Task: estimate the HSE result for rhombohedral Cs2CrPu3O12 (R-3m).
Answer: theoretical band-gap energy 1.90 eV